First-principles data

Within rev-vdW-DF2, the reaction TiCpCl3* + H* → TiCl3* + CpH* on N/Ti-terminated TiN(100) (remark: the saddle is only one stage's, and another may be higher; DFT didn't follow the whole path) is found to have a Ti-C distance in the transition state (breaking bond) of 2.43 Å, a C-H distance in the transition state (forming bond) of 1.42 Å, a magnitude of the transition state's imaginary frequency (rigid slab) of 645 cm-1, a net Bader charge on the adsorbate in the transition state of -0.80 e and a zero-point correction to the forward barrier of -0.04 eV.
the formation of the Hf(SH)⁺/SH⁻ ion pair in electron collisions with free Hf(SH)₂ molecules was studied in ωB97M-V//ωB97X-D3(BJ) (remark: not checked against measurements; spin-contaminated), where its thermochemical threshold energy at 0 K equals 8.49 eV.
Within optB88-vdW//rev-vdW-DF2, the reaction 3 MoBr4(g) + 7/2 SiH2I2(g) → Mo3Si(s) + 5/2 SiBr2(g) + 7 HBr(g) + 7 I(g) (remark: this method missed its lab check, putting depositions too far uphill) is found to have an electronic reaction energy of 13.96 eV, a reaction free energy with each gas at 1 bar (200 °C) of 8.48 eV, a reaction free energy with each gas at 1 bar (300 °C) of 7.38 eV and a reaction free energy with each gas at 1 bar (400 °C) of 6.30 eV.
Within transition-state theory on PBEsol, one Ir atom adsorbed on the Rh(111) slab with an applied equibiaxial tensile strain of 3% (remark: not checked against measurements; functionals disagree on its spin) is found to have a rate per path of hopping in the easiest direction (25 °C) of 14000 s⁻¹, a rate per path of hopping in the easiest direction (100 °C) of 690000 s⁻¹, a rate per path of hopping in the easiest direction (250 °C) of 5.6e+07 s⁻¹ and a rate per path of hopping in the easiest direction (400 °C) of 6.4e+08 s⁻¹.
A free-standing 1.25 nm diameter [100] nanowire of Pt (Fm-3m) (32 atoms per repeat, 300 K, current along the wire) was studied in PBEsol (remark: not checked against measurements), where its ballistic conductance equals 21.5 G₀, its ballistic conductance per cross-sectional area equals 1.36 ×10¹⁵ S/m², its ratio to the bulk's ballistic conductance per area equals 0.621 and its ratio to the bulk's conductivity (at the same constant relaxation time) equals 0.295.
the aqueous cleavage of the Si-O bond of Si(OH)3-OSi(OH)3 (a cluster model of SiO2) by water (4 further explicit waters, in pure water, associative path) was studied in PBE0-D3(BJ)/SMD//B3LYP-D4 (remark: this method missed its lab check), where its Gibbs energy of the reactant complex relative to the separated reactants (25 °C) equals -5.5 kJ/mol, its Gibbs energy of the intermediate relative to the separated reactants (adduct, 25 °C) equals 73.4 kJ/mol and its Gibbs energy of the product complex relative to the separated reactants (25 °C) equals 13.2 kJ/mol.
An H atom (neighbours Ga at 1.83 Å (which has 4 O); nearest O at 2.64 and 2.74 Å; H at 0.908 Å) at an O vacancy holding two H (charge +1; as H2; the missing O was bonded to 1 In and 2 Ga; nearest metals Ga at 2.1 Å, In at 2.5 Å, Ga at 2.6 Å, Ga at 2.9 Å and Ga at 3.4 Å) in amorphous phase of In-Ga-Zn-O with 1:4:1 cation stoichiometry was studied in r2SCAN (remark: not checked against measurements; a learned potential made the glass; this form is never the stable one in HSE06), where its isotropic ¹H hyperfine coupling equals 122 MHz, its principal ¹H hyperfine value (smallest in size) equals 101 MHz, its principal ¹H hyperfine value (middle in size) equals 103 MHz and its principal ¹H hyperfine value (largest in size) equals 162 MHz.
Within r2SCAN+rVV10, the reaction O-H* + (O)2GaEt* → (O)3Ga* + C2H6 (later ligand exchange; following O-H* + GaEt3 → O-GaEt2* + C2H6 and then O-H* + O-GaEt2* → (O)2GaEt* + C2H6; the grafted Ga is bonded to two O and two OH of the surface) on hydroxylated β-Ga2O3(010), with 5.8 terminal OH and 5.8 bridging OH per nm² (1.37 nm² cell) is found to have a H-C distance at the transition state (a bond that the reaction forms) of 1.38 Å, a O-H distance at the transition state (a bond that the reaction breaks) of 1.31 Å, a Ga-C distance at the transition state (a bond that the reaction breaks) of 2.22 Å and a lower bound on the transition state's imaginary frequency of 1430 cm-1.
Within r2SCAN ΔSCF on r2SCAN+rVV10 geometries, a surface Si atom (bonded to 3 Co and 2 Si, and to Cl and Zr of the adsorbate; level with the adsorbate-free surface's top heavy atom; one of 2 alike) beside intact adsorbed ZrCl4 on clean Si-Co-Si trilayer-terminated CoSi₂(111) (areal coverage of 0.91 per square nanometer) (remark: its lab check passed, but had no case like this; at best metastable, as a reacted form is lower) is found to have a core-level Si 2p3/2 binding energy (from the Fermi level, calibrated to one measured line) of 99.44 eV, a core-level Si 2p3/2 binding-energy shift (relative to the substrate's own line) of 0.05 eV, an initial-state part of the Si 2p3/2 shift (relative to the substrate's own line) of 0.14 eV and a final-state (screening) part of the Si 2p3/2 shift (relative to the substrate's own line) of -0.09 eV.
Within r2SCAN with semicore states, an O atom (bonded to 3 In and 1 Zn at 2.04 to 2.21 Å) in amorphous indium-zinc oxide (1:2 In:Zn) (melt-quench model no. 1, without defects) (remark: such values missed their lab check; a learned potential made the glass) is found to have a quadrupole coupling C_Q of ¹⁷O of 2.28 MHz.
Within optB88-vdW//rev-vdW-DF2, cyclo[C(CH₃)(SiCl)CHCHCHCH]* on Si-terminated PtSi(011) (lattice axes b < a < c) (remark: the same calculation in rev-vdW-DF2 missed its lab check; the surface itself rearranges) is found to have a formation energy (against CH4(g), SiH4(g), HCl(g) and H2(g)) of 3.80 eV.
Within harmonic transition-state theory on RPBE//rev-vdW-DF2, the reaction Ni(CH2CHCH2)(CH2CHCH)* → Ni(CH2CHCH2)* + CH2CHCH* on Al/Ni-terminated NiAl(110) (remark: the saddle has no imaginary mode on a rigid slab) is found to have a log10 of the forward rate constant in s⁻¹ (200 °C) of 6.0, a log10 of the forward rate constant in s⁻¹ (300 °C) of 7.2, a log10 of the forward rate constant in s⁻¹ (400 °C) of 8.1 and a log10 of the backward rate constant in s⁻¹ (300 °C, per site at unit coverages) of 8.3.
A Zn atom (bonded to 4 O; 3.96 Å from the defect) at interstitial H (charge -1; as H on metal; nearest metals Ga at 1.6 Å, Zn at 1.8 Å, Ga at 3.0 Å, Ga at 3.3 Å and Zn at 3.4 Å) in amorphous phase of In-Ga-Zn-O with 1:3:2 cation stoichiometry was studied in HSE06 on r2SCAN geometries (remark: such values missed their lab check; a learned potential made the glass; usually not the lowest form at this charge), where its quadrupole coupling C_Q of ⁶⁷Zn equals 51.4 MHz.
The reaction Ni(NMe3)* + 2 Cl* → Ni vacancy + NiCl2(NMe3)(g) at a top Ni atom (originally bonded to 5 Cl) on NiCl₂(101̄4) (1.44 nm² surface cell) was studied in r2SCAN+rVV10 (remark: not checked against measurements), where its desorption energy of the etch product equals 3.23 eV.
An ordered monolayer of the amine C4H11N (R-NH2 → RNH2*, R = butyl) on clean monoclinic WO₃(001) (3.69 × 10¹⁴ molecules/cm², 2 per cell) was studied in BEEF-vdW on rev-vdW-DF2 geometries (remark: not checked against measurements), where its reaction energy per molecule (from the uncoated surface and the gas, negative if favourable) equals -1.36 eV.
Within r2SCAN with HSE06 band edges, N_O in ZrHfO₄ (#4) (ordered alloy, 2a site coordinated by 2 Zr, 1 Hf and 1 O at an average distance of 2.21 Å) (remark: a charge may not be stable; an unsure finite-size correction; the carriers may be the host's own; the host's gap may be too narrow; this method missed its lab check) is found to have a transition level above valence band (+5/+4) of 0.09 eV and a transition level below conduction band (+5/+4) of 5.61 eV.
An O atom (bonded to 1 In, 1 Ga and 1 Zn; 3.44 Å from the defect) at an O vacancy holding one H (charge +1; as H on metal; the missing O was bonded to 1 Ga and 2 Zn; nearest metals Ga at 1.7 Å, Zn at 1.8 Å, Zn at 2.4 Å, Zn at 3.3 Å and Zn at 3.4 Å) in amorphous InGaZnO4 of low density (5.53 g/cm³) was studied in HSE06 on r2SCAN geometries (remark: such values missed their lab check; a learned potential made the glass), where its quadrupole coupling C_Q of ¹⁷O equals 5.87 MHz.
Within r2SCAN, P_Si at the perfect screw dislocation in SiC (#216) (Burgers vector 1/2⟨110⟩, line along ⟨110⟩, core structure: glide set, reconstructed with a double period, one defect per 12.3 Å of line) (remark: this method missed its lab check in Si) is found to have a binding energy to the dislocation (positive if they attract, charge +1) of 0.54 eV.
an O vacancy near the interface of orthorhombic Hf₀.₅Zr₀.₅O₂(100) on amorphous SiO₂ (z = 3.3 Å into a-SiO₂ (z = 0 at interface 2), bonding neighbors: 2 Si) was studied in TASK (remark: one site in one model; shallow levels aren't counted), where its stable charge with the Fermi level at the VBM of orthorhombic Hf0.5Zr0.5O2 equals 2 e and its stable charge with the Fermi level at the CBM of orthorhombic Hf0.5Zr0.5O2 equals 0.00 e.
Within HSE06 + Boltzmann transport with a constant mean free path, TlLi₂ (#63) (at the r2SCAN equilibrium geometry, lattice constants ordered a < c < b) (remark: not checked against measurements) is found to have a transverse orbital magnetoresistance Δρ/ρ (averaged over three axes, with field times mean free path at 100 T nm) of 1.6 %, a transverse orbital magnetoresistance Δρ/ρ (averaged over three axes, with field times mean free path at 1000 T nm) of 37 %, a longitudinal orbital magnetoresistance Δρ/ρ (averaged over three axes, with field times mean free path at 100 T nm) of 0.48 % and a longitudinal orbital magnetoresistance Δρ/ρ (averaged over three axes, with field times mean free path at 1000 T nm) of 13 %.
One H2 molecule in organosilicate glass (SiCOH) with one methyl group to three Si (modelled as Si30C10O55H30) (at one cell's lowest site, centred 2.37 Å from the nearest atom of the undisturbed glass, closest contact H to H 2.55 Å) was studied in r2SCAN on r2SCAN+rVV10 geometries (remark: not checked against measurements; the glass is a bond-switching model), where its solution energy (from the free gas, negative if bound) equals -0.03 eV.
Within RPBE//rev-vdW-DF2, the dissociation of adsorbed CH₃NH₂ into adsorbed CH₃NH and H on Ni/Si-terminated NiSi(010) (b < a < c setting) is found to have an activation barrier from the adsorbed reactant of 0.77 eV and an energy of the transition state relative to the gas-phase reactant of 0.03 eV.
The ligand transfer O* + BBr3 → O-BBr2* + Br*, which hands Br to a top Mo atom (originally bonded to 6 O) on unmodified α-MoO₃(010) surface (1.29 nm² surface cell) was studied in r2SCAN+rVV10 (remark: the slab may be too thin), where its length of the new Br-Mo bond in the product equals 2.52 Å and its length of the new B-O bond in the product equals 1.35 Å.
acid hydrolysis of the Ge–F bond in Ge(OH)₃-F by aqueous H₃O⁺ (1 M etchant, 3 more waters treated explicitly, associative channel) was studied in ωB97M-V/SMD//B3LYP-D4 (remark: this method missed its lab check; probably too high, as the hydronium must stay beside the bond), where its gas-phase electronic part of the Gibbs energy barrier at 25 °C equals -23.6 kJ/mol, its continuum solvation part of the Gibbs energy barrier at 25 °C equals 28.0 kJ/mol, its zero-point part of the Gibbs energy barrier at 25 °C equals 5.7 kJ/mol, its thermal enthalpy part of the Gibbs energy barrier at 25 °C equals -7.7 kJ/mol and its entropic (-TΔS) part of the Gibbs energy barrier at 25 °C equals 67.6 kJ/mol.